Within r²SCAN, the (100) surface of Fe2NiGa (I4/mmm) (5.2 Å film) is found to have a magnetic moment of 1.49 μ_B/atom.
tetragonal ordered Ta0.5Nb1.5MnRu3 (I4mm, No. 107) was studied in GGA-PBEsol, where its magnetic moment equals 0.72 μ_B/atom.
tetragonal Rb4IrO4 (I4/m, No. 87) was studied in LDA (remark: not the ground state), where its magnetic moment equals 0.33 μ_B/atom.
the tetragonal Co5CuGa4 (110) surface (P4/mmm, No. 123) (8.0-Å-thick slab) was studied in GGA-PBEsol, where its magnetic moment equals 0.22 μ_B/atom.
the rhombohedral Ti2Pd2Sn (10-11) surface (R-3m, No. 166) (7.4-Å-thick slab) was studied in MS0, where its magnetic moment equals 0.33 μ_B/atom.
L12 CrNi3 (Pm-3m, No. 221) was studied in r²SCAN, where its magnetic moment equals 0.55 μ_B/atom.
The (10-10) surface of CrIr5 (P-62m) (4.1 Å film) was studied in HSE06, where its magnetic moment equals 0.59 μ_B/atom.
Within MVS, the orthorhombic cobalt monoboride (110) surface (Pnma, No. 62) (3.9-Å-thick slab) is found to have a magnetic moment of 0.34 μ_B/atom.
The (001) surface of Co3Ni (Pmmn) (12.8 Å film) was studied in optB88-vdW, where its magnetic moment equals 1.40 μ_B/atom.
the orthorhombic Fe5CoPt4 (110) surface (Pmmm, No. 47) (4.3-Å-thick slab) was studied in optB88-vdW, where its magnetic moment equals 1.90 μ_B/atom.
tetragonal CoAlGe (P4/nmm, No. 129) was studied in GGA-PBEsol, where its magnetic moment equals 0.13 μ_B/atom.
Within v2-sregTM, the tetragonal FeRh2Al3 (101) surface (P4/mmm, No. 123) (8.3-Å-thick slab) is found to have a magnetic moment of 0.17 μ_B/atom.
rhombohedral Mn2ZnC (R-3m, No. 166) was studied in r²SCAN, where its magnetic moment equals 1.24 μ_B/atom.
Within TASK, the tetragonal europium hydride bromide (100) surface (P4/nmm, No. 129) (10.1-Å-thick slab) is found to have a magnetic moment of 2.33 μ_B/atom.
Within r2SCAN+D3(BJ), the hexagonal Nb2Cu3Al (10-10) surface (P6_3/mmc, No. 194) (4.3-Å-thick slab) is found to have a magnetic moment of 0.00 μ_B/atom.
Within HISS, the monoclinic Mn2Ni4Zn3 (001) surface (C2/m, No. 12) (7.4-Å-thick slab) is found to have a magnetic moment of 1.15 μ_B/atom.
Within LDA, a 2D slab of α-titanium(III) chloride (R-3, No. 148) (layer number N = 1) is found to have a magnetic moment of 0.25 μ_B/atom.
Within vdW-DF, a 2D slab of monoclinic CoCrS2Br2 (P2_1/m, No. 11) (layer number N = 1) is found to have a magnetic moment of 0.50 μ_B/atom.
Within r²SCAN, monoclinic LiCrBr4 (P2/m, No. 10) is found to have a magnetic moment of 0.50 μ_B/atom.
Within MGGAC, a (0001) film of NbAu4 (about 12 Å thick ({111} on the underlying cubic axes), with Ni for the outermost Au) (remark: doubtful) is found to have a magnetic moment of 0.43 μ_B/atom.
Within HSE06, cubic TiIrCoSi (F-43m, No. 216) (remark: not the ground state) is found to have a magnetic moment of 0.50 μ_B/atom.
Within GGA-PBEsol, monoclinic Pt2Co5Al7 (P2/m, No. 10) is found to have a magnetic moment of 0.17 μ_B/atom.
Within GGA-PBEsol, the cubic TiMnPtAl (110) surface (F-43m, No. 216) (4.2-Å-thick slab) (remark: doubtful) is found to have a magnetic moment of 0.48 μ_B/atom.
the orthorhombic cobalt tellurite (100) surface (Pnma, No. 62) (12.0-Å-thick slab) was studied in GGA-PBEsol (remark: not the ground state), where its magnetic moment equals 0.60 μ_B/atom.
the tetragonal SrCrNiP2 (100) surface (I-4m2, No. 119) (3.8-Å-thick slab) was studied in HSE06, where its magnetic moment equals 0.65 μ_B/atom.
Within GGA-PBEsol, a (11-20) film of Fe6Co (about 10 Å thick ({321} on the underlying cubic axes), with Al for the outermost Fe) is found to have a magnetic moment of 1.88 μ_B/atom.
Within GGA-PBEsol, the (110) surface of Hf3MnIr2 (P4/mmm) (4.6 Å film) is found to have a magnetic moment of 0.29 μ_B/atom.
the hexagonal Y2MnGa3 (10-10) surface (P6_3/mmc, No. 194) (14.3-Å-thick slab) was studied in HSEsol, where its magnetic moment equals 0.63 μ_B/atom.
Within GGA-PBEsol, the trigonal cobalt antimonate (10-10) surface (P-31m, No. 162) (9.0-Å-thick slab) (remark: not the ground state) is found to have a magnetic moment of 0.34 μ_B/atom.
Within GGA-PBEsol, orthorhombic CoNi5PdSb (I2_12_12_1, No. 24) is found to have a magnetic moment of 0.50 μ_B/atom.
Within HISS, the hexagonal Ni5Al (10-10) surface (P-62m, No. 189) (14.9-Å-thick slab) is found to have a magnetic moment of 0.68 μ_B/atom.
Within r²SCAN, monoclinic Hf2VTe6 (C2/m, No. 12) is found to have a magnetic moment of 0.20 μ_B/atom.